With r2SCAN+rVV10, we obtain for a free-standing (110) film of 3 cation layers cut from polar orthorhombic (Pca21) ZrO2 (polar axis c, bare) (remark: not checked against measurements; the film left that phase as it relaxed, and what it became depends on the search) an out-of-plane distance between metal-ion layers 1 and 2, numbered from each free surface and averaged over the two of 1.667 Å.
Calculations on a freestanding (010)-oriented nonpolar Pbcn HfO2 thin film with a thickness of 5 cation layers (indices defined for lattice constants 4.9, 5.7, 5.2 Å, nothing adsorbed) with r2SCAN+rVV10 (remark: not checked against measurements) yield an out-of-plane distance between metal-ion layers 1 and 2, numbered from each free surface and averaged over the two of 2.795 Å and an out-of-plane distance between metal-ion layers 2 and 3, numbered from each free surface and averaged over the two of 2.838 Å.
With r2SCAN+rVV10, we obtain for a Pca2_1 Hf0.5Zr0.5O2 (111) slab in vacuum (8 cation layers) (polar c axis, layer-by-layer Hf/Zr ordering, OH⁻ and H⁺ adsorbed on the positive and negative faces respectively, each at 1 per 45 Å²) (remark: not checked against measurements) a distance between cation planes 1 and 2, counting from the positively polarised side of 2.960 Å, a distance between cation planes 2 and 3, counting from the positively polarised side of 2.940 Å, a distance between cation planes 3 and 4, counting from the positively polarised side of 2.945 Å, a distance between cation planes 4 and 5, counting from the positively polarised side of 2.946 Å, a distance between cation planes 5 and 6, counting from the positively polarised side of 2.946 Å and a distance between cation planes 6 and 7, counting from the positively polarised side of 2.951 Å.